Calculations on a (114)-oriented surface of AuCuSn in I4/mmm, No. 139 with DFT-r2SCAN yield a work function of 4.6 eV.